* La2Ni4GeSb3 in P-4m2: r²SCAN+SOC (remark: doubtful) density of states within about 0.2 eV of the Fermi level 0.469 states/eV per atom
* PtRhCo8 in P4/m, +2% biaxial strain in the (001) plane: DFT (PBEsol) density of states within about 0.2 eV of the Fermi level 1.215 states/eV per atom, spin polarisation near the Fermi level -64.51 %, largest spin moment on one atom 1.703 μB, mean in-plane stress, positive in tension 4.690 GPa
* tetragonal NiPt3 intermetallic in P4/nmm, constrained to the IrPt3 lattice: DFT (PBEsol) density of states within about 0.2 eV of the Fermi level 1.776 states/eV per atom, spin polarisation near the Fermi level -26.57 %, largest spin moment on one atom 0.760 μB
* tetragonal VCr7 intermetallic in I4/mmm, pressurized to 6 GPa: DFT (r2SCAN) density of states within about 0.2 eV of the Fermi level 0.532 states/eV per atom, shear modulus (Hill average) 134.8 GPa, Young's modulus (Hill average) 350.6 GPa, elastic constant C11 459.7 GPa, elastic constant C12 259.1 GPa, elastic constant C13 159.7 GPa
* monoclinic Ca2N2Br in C2/c, +1% biaxial strain parallel to (010): DFT (LDA) (remark: doubtful: the average over energy may be far from the value at the Fermi level itself, and can even change the other way) density of states within about 0.2 eV of the Fermi level 0.414 states/eV per atom
* orthorhombic MnNiSeS in Pmm2, uniaxially strained by +2% along [010]: r²SCAN-L density of states within about 0.2 eV of the Fermi level 0.576 states/eV per atom, mean Fermi velocity 2.916 10⁵ m/s
* cubic MgErCu2 intermetallic in Fm-3m: WC (remark: not the ground state) density of states within about 0.2 eV of the Fermi level 4.628 states/eV per atom, mean Fermi velocity 0.799 10⁵ m/s, spin polarisation near the Fermi level -84.91 %, largest spin moment on one atom 2.493 μB
* trigonal strontium copper lead antimonide (SrCu2PbSb2) in P-3m1: DFT (r2SCAN) density of states within about 0.2 eV of the Fermi level 0.153 states/eV per atom, shear modulus (Hill average) 29.70 GPa, Young's modulus (Hill average) 75.75 GPa, elastic constant C11 114.0 GPa, elastic constant C12 48.92 GPa, elastic constant C13 33.82 GPa
* trigonal indium silver cobalt antimonide (In3Ag2Co2Sb3) in P3m1, uniaxially strained by -3.6% along [1-100]: r²SCAN+SOC density of states within about 0.2 eV of the Fermi level 0.498 states/eV per atom, uniaxial stress, positive in tension -2.316 GPa
* orthorhombic TaW3 intermetallic in Immm, -1.5% biaxial strain parallel to (100): EV93 density of states within about 0.2 eV of the Fermi level 0.356 states/eV per atom, mean Fermi velocity 7.731 10⁵ m/s
* ZrW2NbC4 in C2/m, +1.6% biaxial strain in the (001) plane: AM05 density of states within about 0.2 eV of the Fermi level 0.290 states/eV per atom
* tetragonal lead sulfide (PbS2) in P4/nmm, constrained to the NpS2 lattice: PBEsol+SOC density of states within about 0.2 eV of the Fermi level 0.538 states/eV per atom
* Ta6Mo in I4/mmm, at 3 GPa: WC density of states within about 0.2 eV of the Fermi level 1.141 states/eV per atom
* Co7Al in Fm-3m, +2.25% biaxial strain in the (001) plane: TM density of states within about 0.2 eV of the Fermi level 0.859 states/eV per atom, spin polarisation near the Fermi level -54.73 %, largest spin moment on one atom 1.669 μB
* cubic yttrium titanium fluoride (YTiF6) in Fm-3m: r²SCAN-L density of states within about 0.2 eV of the Fermi level 0.936 states/eV per atom, spin polarisation near the Fermi level 100 %, largest spin moment on one atom 0.895 μB
* orthorhombic Al4NP2Sb in Amm2: BEEF-vdW density of states within about 0.2 eV of the Fermi level 0.147 states/eV per atom
* hexagonal hafnium cobalt selenide (Hf6CoSe2) in P-62m, uniaxially strained by +0.8% along [1-100]: DFT (PBEsol) density of states within about 0.2 eV of the Fermi level 0.522 states/eV per atom, energy relative to the unstrained cell 0.558 meV/atom, uniaxial stress, positive in tension 1.317 GPa
* tetragonal Sc2ZrPd intermetallic in P4/mmm: LAK density of states within about 0.2 eV of the Fermi level 1.044 states/eV per atom, mean Fermi velocity 3.076 10⁵ m/s
* rutile TaO2 in P4_2/mnm: DFT (r2SCAN) density of states within about 0.2 eV of the Fermi level 0.377 states/eV per atom
* monoclinic Au6CuAl2 intermetallic in C2/m, ε_biax = +3.6% in the (001) plane, all other strains zero: DFT (PBEsol) density of states within about 0.2 eV of the Fermi level 0.301 states/eV per atom, energy relative to the unstrained cell 33.19 meV/atom, mean in-plane stress, positive in tension 8.482 GPa
* tetragonal tantalum boride (Ta2B) in I4/mcm, uniaxially strained by +1.5% along [100]: DFT (PBEsol) density of states within about 0.2 eV of the Fermi level 0.477 states/eV per atom, energy relative to the unstrained cell 4.294 meV/atom, uniaxial stress, positive in tension 6.643 GPa
* WC-type NbN in P-6m2, strained +3% in shear between [11-20] and [1-100]: LAK density of states within about 0.2 eV of the Fermi level 0.056 states/eV per atom, energy relative to the unstrained cell 5.972 meV/atom, shear stress 5.755 GPa
* WRu4NiAl2 in R-3m, +2.4% biaxial strain in the (10-10) plane: DFT (PBEsol) density of states within about 0.2 eV of the Fermi level 0.731 states/eV per atom, energy relative to the unstrained cell 20.68 meV/atom, mean in-plane stress, positive in tension 9.947 GPa
* tetragonal calcium iridium zinc silicide (Ca2Ir4ZnSi3) in P-4m2: BLYP density of states within about 0.2 eV of the Fermi level 0.316 states/eV per atom
* α-Sr2VO4, -0.5% biaxial strain parallel to (100): OFR2 density of states within about 0.2 eV of the Fermi level 0.317 states/eV per atom, spin polarisation near the Fermi level 85.04 %, largest spin moment on one atom 0.847 μB
* Cu6GaSb in Pmm2, +4.5% shear strain between [001] and [100]: AM05 density of states within about 0.2 eV of the Fermi level 0.266 states/eV per atom, energy relative to the unstrained cell 4.544 meV/atom, shear stress 2.550 GPa
* trigonal GeSiC in P-3m1: rSCAN density of states within about 0.2 eV of the Fermi level 0.163 states/eV per atom
* monoclinic Y2WMoGe2C in Cm, uniaxially strained by -1.5% along [001]: MGGAC (remark: doubtful: the average over energy may be far from the value at the Fermi level itself, and can even change the other way) density of states within about 0.2 eV of the Fermi level 0.258 states/eV per atom
* orthorhombic Mg2DyIn3 intermetallic in Cmmm: DFT (PBEsol) density of states within about 0.2 eV of the Fermi level 1.427 states/eV per atom, spin polarisation near the Fermi level -73.70 %, largest spin moment on one atom 4.596 μB
* orthorhombic Rh4CuAl3 intermetallic in Pmmm, pressurized to 1.5 GPa: OFR2 density of states within about 0.2 eV of the Fermi level 0.424 states/eV per atom
* hexagonal Ti3Cu2In3 intermetallic in P-62m, +1.6% biaxial strain parallel to (0001): DFT (r2SCAN) density of states within about 0.2 eV of the Fermi level 0.620 states/eV per atom, spin polarisation near the Fermi level -57.56 %, largest spin moment on one atom 0.274 μB
* rhombohedral Co2BiSbO6 in R-3: TASK density of states within about 0.2 eV of the Fermi level 0.666 states/eV per atom, spin polarisation near the Fermi level -100 %, largest spin moment on one atom 2.669 μB